DFT results

Within TASK, a Ge vacancy near the interface of SiO2 on Si0.5Ge0.5(001) strained to Si (4.9 Å into the Si0.5Ge0.5 from interface 2, at a site bonded to 2 Ge + 2 Si) (remark: one site in one model; a nearby site is lower; a lower state of another sort isn't counted; the defect moves or rebonds away from this site; not converged with the cell's size; the same calculation in HSE06 missed its lab check) is found to have a transition level above valence band of Si0.5Ge0.5 (-1/-2) of 0.45 eV.